Calculated properties

orthorhombic BaGe₂O₂N₂ (Pbcn); DFT-r2SCAN; Ge quadrupolar coupling constant C_Q (absolute value) 25.0 MHz; highest Ge NQR frequency 4.13 MHz; electric field gradient V_zz at O 8.07 ×10²¹ V/m²; oxygen electric field gradient (EFG) asymmetry parameter 0.15; O quadrupolar coupling constant C_Q (absolute value) 4.99 MHz; highest O NQR frequency 1.49 MHz
tetragonal CoNi₂ (I4/mmm); DFT-r2SCAN; C11 425 GPa; C12 76.6 GPa; C13 172 GPa; C33 324 GPa; C44 148 GPa; C66 38.8 GPa
tetragonal GdZn₁₂ (I4/mmm); DFT-r2SCAN; ħω_p 5.09 eV; root-mean-square Fermi velocity 9.20 ×10⁵ m/s; electrical resistivity times electron MFP 18.7 ×10⁻¹⁶ Ω m²; minimum plasma frequency 4.31 eV; largest principal value of ω_p 6.37 eV; ρλ product along the best axis 12.8 ×10⁻¹⁶ Ω m²
orthorhombic ZrPd₆Al₅ (Cmmm); DFT-r2SCAN; reflectance at a wavelength of 450 nm 50 %; reflectance at a wavelength of 550 nm 55 %; reflectance at a wavelength of 633 nm 57 %; reflectance at a wavelength of 650 nm 58 %
tetragonal MoNi₆Au (P4/mmm); DFT-r2SCAN; average net Bader charge per Mo atom 0.82 e; average net Bader charge per Ni atom -0.04 e; average net Bader charge per Au atom -0.56 e
monoclinic Ba₂Sb₂O₂Se₃ (C2/m); DFT-HSE06; calculated smallest direct band-gap energy E_g,dir 1.45 eV; calculated energy gap including spin-orbit interaction 1.38 eV; calculated smallest same-k valence-to-conduction gap with SOC 1.38 eV
orthorhombic Au₂AlSn₂ (Cmc2₁); DFT-r2SCAN; electric field gradient V_zz at Al -3.47 ×10²¹ V/m²; aluminum electric field gradient (EFG) asymmetry parameter 0.37; Al quadrupolar coupling constant C_Q (absolute value) 12.3 MHz; highest Al NQR frequency 3.60 MHz
orthorhombic CsSr₂PaO₅ (Immm); DFT-HSE06; calculated energy band gap 5.18 eV
orthorhombic C₇H₁₁LaN₁₀O₆ (I2₁2₁2₁); r²SCAN+rVV10; avg. Bader vol. (La) 17.9 Å³; avg. Bader vol. (C) 8.1 Å³; avg. Bader vol. (O) 17.2 Å³; avg. Bader vol. (N) 13.6 Å³; avg. Bader vol. (H) 3.0 Å³
B1 calcium monotelluride; r²SCAN+rVV10; electron DOS mass m_de 0.95 mₑ; effective density of states in the conduction band at 300 K 2.3e+19 per cm³; ΔE to next CB 2.13 eV; hole eff. mass 0.59 mₑ; hole density-of-states effective mass 1.1 mₑ; hole effective density of states (Nv) at 300 K 3e+19 per cm³
hexagonal ZrTiSbAs (P6̄m2); DFT-r2SCAN; ε″ (interband, 0.5 eV) 53; ε″ (interband, 0.75 eV) 40; ε″ (interband, 1 eV) 32; ε″ (interband, 1.25 eV) 25; ε″ (interband, 1.5 eV) 20; ε″ (interband, 2 eV) 18
monoclinic Sr₈MgAg₂ (C2/m); DFT-r2SCAN (remark: elastically unstable); C44 5.1 GPa; C55 11.6 GPa; C66 -1.8 GPa; C15 -0.7 GPa; C25 0.4 GPa; C35 0.6 GPa
KPrSiSe4 (P21); r²SCAN+rVV10; average net Bader charge per K atom 0.84 e; average net Bader charge per Pr atom 1.91 e; average net Bader charge per Si atom 2.27 e; average net Bader charge per Se atom -1.25 e
PuAm6O12 (R-3); r²SCAN+U; magnetisation μ_0M 1.23 T; spin polarization at the Fermi level 100 %
hexagonal Hf₄SnSiC₂ (P6̄m2); DFT-r2SCAN; mean atomic volume 16.4 Å^3/atom
monoclinic Y₆C₂O₃N (C2/m); DFT-r2SCAN; reflectance at a wavelength of 450 nm 22 %; reflectance at a wavelength of 550 nm 23 %; reflectance at a wavelength of 633 nm 21 %; reflectance at a wavelength of 650 nm 21 %